SevenNet-l3i5 (machine-learned potential) gives ZrNH (#131) a volume of 10.8 Å3/atom.
MACE-MPA-0 (machine-learned potential) gives GaAlHf<sub>6</sub>P (#174) a minimum optical phonon frequency ω<sub>min</sub> at the Γ point (imaginary modes negative) of 70.64 cm⁻¹.
GW (G0W0@r²SCAN) gives Ag<sub>4</sub>Ge<sub>2</sub>S<sub>4</sub>TeSe (#8) (-1% biaxial strain parallel to (001)) a calculated energy gap of 1.32 eV.
LDA (VWN) predicts that LiPd<sub>2</sub>Mn (#225) has a density of states within about 0.2 eV of the Fermi energy of 0.310 states/eV per atom, a Fermi-surface average of v<sub>F</sub> of 5.991 10⁵ m/s, a spin polarisation near the Fermi level of -6.10 % and a maximum site-projected spin moment of 3.747 Bohr magnetons.